Calculated properties

HSE06+D3(BJ) gives a sheet of IrPt2S6 (C2/m) (2 monolayers) a theoretical band gap Eg of 0.0 eV.
HSE06+D3 gives a sheet of SnPtS2Se2 (Cm) (1L) a cleavage energy of 0.3 J m⁻².
PET-OMat-S (machine-learned potential) gives LuScB2O6 (R-3) an enthalpy of mixing ΔH_mix from the R-3c end members LuBO3 and ScBO3 of -1.279 meV per atom.
PET-MAD-S 1.6+D3(BJ) (machine-learned potential) gives a sheet of ZrSe2Br2 (P-1) (1L) a cleavage energy of 0.3 J m⁻².
HSE06 gives Ni11SbGe4S16 (I-4m2) an average DOS within approximately ±0.4 eV of the Fermi level of 0.525 states/eV per atom.
r2SCAN predicts that Cu2CdGeSe3S (Cm) has a harmonic mean of the directional hole effective masses of 0.221 m₀, a median ħω of optical transitions of 3.671 eV and an enthalpy of mixing ΔH_mix from the I-42m end members Cu2CdGeSe4 and Cu2CdGeS4 of 2.939 meV per atom.
r2SCAN predicts that Cd3Mg3Se5Te (Cm) has a mean atomic volume of 29 Å³/atom.
HISS gives RuIrCu (P4/nmm) a theoretical band gap Eg of 0.0 eV.
PBEsol predicts that the (001) Ti8Al surface (I4/mmm) (thickness t = 7.9 Å) has a vacuum work function of 4.0 eV.
HSE06 predicts that the (010) β-NaFeO2-type CdGeN2 surface (thickness t = 3.4 Å) has an EA of 3.7 eV.
SOGGA gives a sheet of ZrSn3Se8 (P2/m) (2 monolayers) an ionization energy of 5.8 eV.
HSE06 gives the (110) Ti2Se surface (C2/m) (thickness t = 9.8 Å) an average DOS within approximately ±0.2 eV of the Fermi level of 0.491 states/eV per atom.
HSE06 gives the (001) surface of OsGa2 (Fddd) (4.3 Å film) a theoretical band gap Eg of 0.0 eV.
r²SCAN+rVV10 predicts that TiNi3Si4 (Pm) has an average DOS within approximately ±0.4 eV of the Fermi level of 0.494 states/eV per atom.
AM05 predicts that Mg3Pd5AuZn3 (Imm2) has an average DOS within approximately ±0.4 eV of the Fermi level of 0.264 states/eV per atom.
r2SCAN gives the (100) surface of GeSc2Te4 (I-4m2) (5.8 Å film) an EA of 4.1 eV.